Calculated properties

Crystal & Symmetry & Functional & Width of hyperbolic range [eV] & Mean interband ε2 from 800 to 2500 nm \\
\hline
Ca2PdCu3Sn4 & P-4m2 & r2SCAN & 0.00 & 32 \\
AuPdY2 & Amm2, No. 38 & r2SCAN & 0.00 & 38 \\
Mo2Nb4Ti3 & C2/m, No. 12 & r2SCAN & 0.00 & 66 \\
LaZn3 & Cmcm & r2SCAN & 0.00 & 39 \\